Simulation summary

We ran r2SCAN+rVV10 on C16H15N3O2S (P-1) and found that its average Bader charge of C is 0.08 e, its average Bader charge of H is 0.09 e, its average Bader charge of O is -1.38 e, its average Bader charge of N is -1.02 e and its average Bader charge of S is 3.20 e.
When orthorhombic MoTiGe<sub>4</sub> (Cmmm, no. 65) is calculated with r²SCAN, the average Bader charge of Ti is 1.29 e, the average Bader charge of Mo is 0.36 e and the average Bader charge of Ge is -0.41 e.
When cubic MnCrTa<sub>2</sub> (Fm-3m, no. 225) is calculated with r²SCAN, the average Bader charge of Ta is 0.52 e, the average Bader charge of Cr is -0.29 e and the average Bader charge of Mn is -0.75 e.
We ran r²SCAN on monoclinic SrTl<sub>2</sub>P<sub>2</sub>O<sub>6</sub> (C2/m, no. 12) and found that its average Bader charge of Tl is 0.79 e, its average Bader charge of Sr is 1.70 e, its average Bader charge of P is 3.03 e and its average Bader charge of O is -1.56 e.
We ran r²SCAN on orthorhombic Ni<sub>5</sub>Fe (Amm2, no. 38) and found that its average Bader charge of Fe is 0.42 e and its average Bader charge of Ni is -0.08 e.
We ran r²SCAN on tetragonal GaNiScN (P4/nmm, no. 129) and found that its average Bader charge of Sc is 1.80 e, its average Bader charge of Ni is -0.24 e, its average Bader charge of Ga is 0.30 e and its average Bader charge of N is -1.86 e.
When triclinic PuTlGeS<sub>4</sub> (P-1, no. 2) is calculated with r2SCAN+rVV10, the average Bader charge of Tl is 0.70 e, the average Bader charge of Pu is 1.86 e, the average Bader charge of Ge is 1.38 e and the average Bader charge of S is -0.98 e.
We ran r2SCAN+rVV10 on monoclinic C<sub>8</sub>H<sub>10</sub>O<sub>3</sub> (P2<sub>1</sub>, no. 4) and found that its average Bader charge of C is 0.23 e, its average Bader charge of H is 0.17 e and its average Bader charge of O is -1.21 e.
When orthorhombic La<sub>4</sub>SeS<sub>3</sub> (Cmmm, no. 65) is calculated with r2SCAN+rVV10, the average Bader charge of La is 1.56 e, the average Bader charge of Se is -1.48 e and the average Bader charge of S is -1.59 e.
When tetragonal Zn<sub>3</sub>Au<sub>12</sub>Ag (P4/mmm, no. 123) is calculated with r²SCAN, the average Bader charge of Ag is 0.28 e, the average Bader charge of Au is -0.20 e and the average Bader charge of Zn is 0.70 e.
We ran r²SCAN on tetragonal FeMnBaAs<sub>2</sub> (I-4m2, no. 119) and found that its average Bader charge of Ba is 1.36 e, its average Bader charge of Mn is 0.75 e, its average Bader charge of Fe is 0.53 e and its average Bader charge of As is -1.32 e.
When monoclinic Ti<sub>3</sub>Hf<sub>2</sub>ScN<sub>6</sub> (C2/m, no. 12) is calculated with r²SCAN, the average Bader charge of Sc is 1.75 e, the average Bader charge of Hf is 2.14 e, the average Bader charge of Ti is 1.81 e and the average Bader charge of N is -1.91 e.
We ran r²SCAN on trigonal Al<sub>2</sub>TeO<sub>6</sub> (P321, no. 150) and found that its average Bader charge of Al is 2.60 e, its average Bader charge of Te is 3.50 e and its average Bader charge of O is -1.45 e.
We ran r2SCAN+rVV10 on monoclinic BiLaK<sub>2</sub>Te<sub>4</sub> (P2/m, no. 10) and found that its average Bader charge of K is 0.79 e, its average Bader charge of La is 1.76 e, its average Bader charge of Bi is 0.92 e and its average Bader charge of Te is -1.06 e.
We ran r2SCAN+rVV10 on tetragonal C<sub>12</sub>H<sub>36</sub>Br<sub>2</sub>P<sub>4</sub>Tc (I-42m, no. 121) and found that its average Bader charge of Tc is 0.69 e, its average Bader charge of C is -0.65 e, its average Bader charge of P is 1.73 e, its average Bader charge of H is 0.04 e and its average Bader charge of Br is -0.60 e.
We ran r²SCAN on trigonal NpAc<sub>3</sub>P<sub>2</sub>N<sub>8</sub> (P-3m1, no. 164) and found that its average Bader charge of Ac is 2.12 e, its average Bader charge of Np is 2.31 e, its average Bader charge of P is 3.50 e and its average Bader charge of N is -1.96 e.
When monoclinic Ga<sub>2</sub>In<sub>6</sub>Ag (C2/m, no. 12) is calculated with r²SCAN, the average Bader charge of Ag is -0.40 e, the average Bader charge of In is 0.13 e and the average Bader charge of Ga is -0.18 e.
We ran r²SCAN on tetragonal FeMoBaP<sub>2</sub> (I-4m2, no. 119) and found that its average Bader charge of Ba is 1.32 e, its average Bader charge of Mo is 0.70 e, its average Bader charge of Fe is 0.41 e and its average Bader charge of P is -1.21 e.
When monoclinic Sn<sub>3</sub>In<sub>8</sub>Ag<sub>2</sub> (C2/m, no. 12) is calculated with r²SCAN, the average Bader charge of Ag is -0.54 e, the average Bader charge of In is 0.21 e and the average Bader charge of Sn is -0.19 e.
We ran r²SCAN on tetragonal Ni<sub>2</sub>ScAs<sub>2</sub> (P4/nmm, no. 129) and found that its average Bader charge of Sc is 1.63 e, its average Bader charge of Ni is -0.23 e and its average Bader charge of As is -0.59 e.
We ran r²SCAN on monoclinic Sn<sub>2</sub>Ag<sub>2</sub>La (C2/m, no. 12) and found that its average Bader charge of La is 1.49 e, its average Bader charge of Ag is -0.37 e and its average Bader charge of Sn is -0.37 e.
We ran r²SCAN on CoScY2Ca (P4/mmm) and found that its average Bader charge of Ca is 1.05 e, its average Bader charge of Y is 0.84 e, its average Bader charge of Sc is 0.76 e and its average Bader charge of Co is -3.48 e.
When Zr5TiZn3 (P63/mcm) is calculated with r²SCAN, the average Bader charge of Zr is 0.81 e, the average Bader charge of Ti is 0.48 e and the average Bader charge of Zn is -1.50 e.
When orthorhombic LaRbSiS<sub>4</sub> (Pnma, no. 62) is calculated with r2SCAN+rVV10, the average Bader charge of Rb is 0.85 e, the average Bader charge of La is 1.95 e, the average Bader charge of Si is 2.70 e and the average Bader charge of S is -1.38 e.